Computed values

[r²SCAN] NbMnSi in P6̄2m: compressive thermal stress along a per unit temperature rise in a fixed cell at room temperature = 3.5 MPa/K, ∂Pb/∂T at constant strain at room temperature = 3.5 MPa/K, c-axis thermal pressure coefficient at room temperature = 3.6 MPa/K
[r²SCAN] BaBr₂·2H₂O in C2/c: mean vibrational wavenumber of the Ba sublattice = 79 cm-1, mean vibrational wavenumber of the O sublattice = 377 cm-1, mean vibrational wavenumber of the H sublattice = 1648 cm-1, mean vibrational wavenumber of the Br sublattice = 82 cm-1